Crystal, Space group, System, measured, Method, Remark, Result
Zn2Hg3SeTe4(0 1 0) slab, "Imm2, #44", 4.4 Å film, -, HSE06, -, computed smallest direct gap 2.021 eV
CoRh2Mo, "I4/mmm, #139", -, -, PET-OMat-S (machine-learned potential), -, lowest optical phonon at the zone centre (negative if imaginary) 141.0 cm⁻¹
stishovite (silicon dioxide), "P42/mnm, #136", "(1 0 0) surface plane, 6.3 Å film", "SiO2 (amorphous): electron affinity = 0.9 eV (300 K, approximate)", HSE06@PBE, -, electron affinity 3.38 eV
LiH2N, -, 2D slab, -, HSEsol, -, electron affinity 1.11 eV
NbYSi(1 0 0) slab, "P4/nmm, #129", 13.9 Å film, -, r²SCAN, -, surface energy 1.87 J/m²
Cd2OS, P3m1, "neutral O vacancy, 36-atom cell", -, r²SCAN, -, mean outward shift of the defect site's first shell of neighbours -0.049 Å; largest shift of a host atom 0.652 Å
SnZnCoRh(1 1 0) slab, "F-43m, #216", 6.4 Å film, -, GGA-PBEsol, -, mean distance to the nearest neighbour 2.561 Å; distance between the film's outermost nuclei 4.670 Å; shortest distance between two atoms 2.490 Å
Hg3SeTe2, Imm2, "(010) surface, 13.6 Å film", -, LDA, -, electron affinity 4.90 eV
Ag2Pd5Te, "I4mm, #107", "I substituting for Te (ITe), 1 in 4", -, HSE06, -, density of states within about 0.4 eV of the Fermi level 0.301 states/eV per atom
1T-zirconium ditelluride, "P-3m1, #164", "Mg substituting for Zr (MgZr), 1 in 9", -, OFR2, doubtful, density of states within about 0.4 eV of the Fermi level 0.294 states/eV per atom
Hg2CdSeTe2, "Cmc21, #36", -, -, HSE06, -, computed band gap 0.45 eV
ordered Mg0.5Zn0.5S(11-20) slab, "P3m1, #156", 7.8 Å film, -, r²SCAN, -, electron affinity 2.98 eV
ordered In0.5Ga0.5Te, -, 2D slab, -, HSE06, -, computed widest gap near the Fermi level 2.022 eV; computed gap between filled and empty levels 2.022 eV
HNiOCl(11-20) slab, "P63mc, #186", 6.6 Å film, -, r²SCAN, -, largest spin moment on one atom 1.654 μB
FeNb2O6, C2/m, -, -, r²SCAN, -, magnetic moment 0.44 μB per atom
ordered BaAs1.5P1.5, "Cm, #8", -, -, TPSS, -, electron effective mass 0.36 electron masses
Ni2CoMgC, "P4/mmm, #123", "neutral Co antisite on the Mg site (CoMg), 30-atom cell, from the pure elements", -, r²SCAN, doubtful: it includes the strain energy of another functional's geometry, formation energy 0.97 eV
Sr2MgS2I2, I4/mmm, -, -, N12, -, electron effective mass 0.43 electron masses
SnPb2Li4GeS4Se4, "P2, #3", -, -, GGA-PBEsol, -, mean distance from Sn to its 4 nearest neighbours 2.457 Å; mean distance from Ge to its 4 nearest neighbours 2.307 Å
ZrHfS2Se2, "C2/m, #12", -, -, r2SCAN+rVV10, -, electron effective mass 0.60 electron masses
PtTi, "P4/mmm, #123", -, -, HSE06, doubtful: it includes the strain energy of another functional's geometry, formation energy -0.99 eV per atom
ordered MgS0.5Te0.5, "R3m, #160", "neutral Mg vacancy (VMg) (next to 1 S and 3 Te), 64-atom cell", -, r2SCAN+D3(BJ), -, net spin moment of the cell 2 μB; largest spin moment on one atom 0.344 μB
copper germanide(1 0 0) slab, "I4/mmm, #139", 3.7 Å film, -, r²SCAN, -, mean distance to the nearest neighbour 2.493 Å; distance between the film's outermost nuclei 1.808 Å; shortest distance between two atoms 2.487 Å
Ga2In5As7, "R3m, #160", "Ge substituting for Ga (GeGa) (site 1 of 2), 25% Ge", -, BEEF-vdW, doubtful, net spin moment of the cell 0.120 μB; largest spin moment on one atom 0.027 μB